DFT results

Formula; Symmetry; Case; Theory; Remark; Formation energy [eV]
Ta3Nb3AsP5; Cm, monoclinic; neutral P-site vacancy (V_P) (next to 2 Nb and 4 Ta), 36-atom cell, from the pure elements; HSE; doubtful: it includes the strain energy of another functional's geometry; 4.89
Y3PtNi8; Cm, monoclinic; neutral Y on the Ni site (Y_Ni) (site 3 of 4), 36-atom cell, from the pure elements; HSE; doubtful: it includes the strain energy of another functional's geometry; 0.91
BaPtBi; P-6m2, hexagonal; neutral Pt-site vacancy (V_Pt), 24-atom cell, from the pure elements; GGA-PBEsol; -; 0.62
CdZn3S3Se; Amm2, orthorhombic; neutral S-site vacancy (V_S) (next to 1 Cd and 3 Zn), 32-atom cell, from the pure elements; HSE; doubtful: it includes the strain energy of another functional's geometry; 2.89
Sr3FeCu2O9; P-3, trigonal; neutral Sr-site vacancy (V_Sr) (site 2 of 2), 45-atom cell, from the pure elements; GGA-PBEsol; -; 9.10
La6Bi3SbTe2; C2/m, monoclinic; neutral Te-site vacancy (V_Te), 36-atom cell, from the pure elements; GGA-PBEsol; doubtful: it relaxed to a cell whose proportions differ from the given one's by over 8%; 4.25
IrNi3CuAl5; P4mm, tetragonal; neutral Ni-site vacancy (V_Ni) (next to 8 Al), 40-atom cell, from the pure elements; r²SCAN; -; 1.20
NiCu2; P-3m1, trigonal; neutral Cu on the Ni site (Cu_Ni), 27-atom cell, Cu-rich; PET-OMat-S (machine-learned potential); -; 0.01